Computed values

Li₂TiO₃ (space group No. 12), spin-unpolarized | r2SCAN+U | mass per unit volume: 3.44 g/cm3; vs experiment: Li2TiO3 (C2/c): density = 3.46 g/cm³
PdPtSi (space group No. 189) | PBE | mass per unit volume: 12.40 g/cm3 | E_coh per atom: 5.32 eV per atom | total density of states (TDOS) at EF: 0.19 per eV per atom
AgClF (space group No. 59) | r2SCAN+rVV10 | mass per unit volume: 4.41 g/cm3 | E_coh per atom: 2.71 eV per atom
NaFe2F6 (space group P2) | r2SCAN+U | mass per unit volume: 3.71 g/cm3 | decomposition energy (negative if stable): 32 meV/atom
Ni₃Ga₇ (space group No. 229) | r2SCAN | mass per unit volume: 7.54 g/cm3 | E_coh per atom: 3.69 eV per atom | total density of states (TDOS) at EF: 0.21 per eV per atom
HfTaIr₆ (space group No. 123) | r2SCAN | mass per unit volume: 20.85 g/cm3 | decomposition energy (negative if stable): -5 meV/atom | E_coh per atom: 7.95 eV per atom | total density of states (TDOS) at EF: 0.47 per eV per atom
LiBaVS₄ (space group No. 82) | PBE | mass per unit volume: 2.92 g/cm3 | decomposition energy (negative if stable): -7 meV/atom | E_coh per atom: 4.33 eV per atom
Cr₃Hf₄S₈ (space group No. 12) | r2SCAN | mass per unit volume: 7.02 g/cm3 | decomposition energy (negative if stable): 77 meV/atom | E_coh per atom: 5.34 eV per atom | total density of states (TDOS) at EF: 0.26 per eV per atom
Cs2LiCl3 (space group Cmcm) | r2SCAN+rVV10 | mass per unit volume: 3.42 g/cm3 | decomposition energy (negative if stable): 9 meV/atom | E_coh per atom: 3.45 eV per atom
V₅B₄S₄ (space group No. 6) | PBE | mass per unit volume: 4.61 g/cm3 | E_coh per atom: 5.73 eV per atom | total density of states (TDOS) at EF: 0.47 per eV per atom
Cs₂V₂HF₅ (space group No. 40) | r2SCAN+U | mass per unit volume: 4.66 g/cm3 | decomposition energy (negative if stable): 12 meV/atom
Tl₄HfS₄ (space group No. 88) | PBE | mass per unit volume: 6.14 g/cm3 | decomposition energy (negative if stable): 47 meV/atom | E_coh per atom: 3.72 eV per atom
FeO(OH) (space group No. 36) | r2SCAN+U+rVV10 | mass per unit volume: 3.86 g/cm3 | decomposition energy (negative if stable): 56 meV/atom; vs experiment: FeO(OH) (goethite, Pnma): density = 4.3 g/cm³ (specific gravity)
cubic RbClO₄ (space group No. 216) | r2SCAN | mass per unit volume: 2.78 g/cm3 | decomposition energy (negative if stable): 53 meV/atom | E_coh per atom: 2.94 eV per atom; vs experiment: RbClO4 (Pnma): density = 3.01 g/cm³
K₂ZnPdF₆ (space group No. 225) | r2SCAN | mass per unit volume: 4.19 g/cm3 | decomposition energy (negative if stable): 17 meV/atom | E_coh per atom: 3.72 eV per atom
Li₃PtH₆ (space group No. 167) | r2SCAN | mass per unit volume: 4.08 g/cm3 | E_coh per atom: 2.80 eV per atom | total density of states (TDOS) at EF: 0.197 per eV per atom